Computed values

formula; space group; theory; result
Hf₂Zr₃In₃ intermetallic; Immm; r2SCAN; ΔHf -0.33 eV/atom
RhRuTe4; P21/c; r2SCAN; "interband contribution to ε2 at 0.5 eV 20; interband contribution to ε2 at 0.75 eV 12; interband contribution to ε2 at 1 eV 5.6; interband contribution to ε2 at 1.25 eV 3.5; interband contribution to ε2 at 1.5 eV 8.5; interband contribution to ε2 at 2 eV 17"